First-principles data

Mo₃S₅Te, 2D sheet / r2SCAN+rVV10 (remark: doubtful) / electron affinity: 3.67 eV
ordered SnS₁.₅Se₀.₅, 2D sheet, strained +2% along both in-plane axes / rSCAN (remark: doubtful) / electron affinity: 5.28 eV
ordered MoS₀.₅Se₁.₅, 2D sheet, strained -1.6% along both in-plane axes / HSE06@PBE (remark: doubtful) / electron affinity: 3.60 eV
GeBi₂Se₂Te₂, 2D sheet / DFT-r2SCAN (remark: doubtful) / electron affinity: 4.07 eV
MoSSe, sheet / DFT-PBE (remark: doubtful) / electron affinity: 3.56 eV
PbS, 2D sheet, using the SnS cell parameters / HSE06@PBE / electron affinity: 2.87 eV
Ga₃As₃H₂, 2D sheet, using the Ga₃P₃H₂ cell parameters / DFT-PBEsol (remark: doubtful) / electron affinity: 2.05 eV
ordered Sn₀.₅Ge₀.₅Te, 2D sheet / DFT-PBE (remark: doubtful) / electron affinity: 3.55 eV